Formula & Symmetry & System & Theory & Remark & Electron affinity χ [eV] & expt. \\
\hline
Cd5S3SeTe & Imm2 & (100) surface, 8.5 Å film & r2SCAN meta-GGA & - & 4.1 & - \\
Sb$_{6}$STe$_{8}$ & Cm & two-dimensional crystal, layer count 1 & r²SCAN+rVV10 & doubtful & 4.4 & - \\
SnS$_{2}$ (tin(IV) sulfide) & I-42d & (110) facet, 8.1 Å thick film & r2SCAN meta-GGA & - & 4.7 & SnS2 (P-3m1): electron affinity = 4.16 eV (single crystal, 300 K, slight surface contamination, possible band bending, XPS and IPES) \\
BaFe$_{2}$Se$_{4}$ & I4/m & (101) facet, 8.6 Å thick film & TASK & not the ground state; doubtful & 4.7 & - \\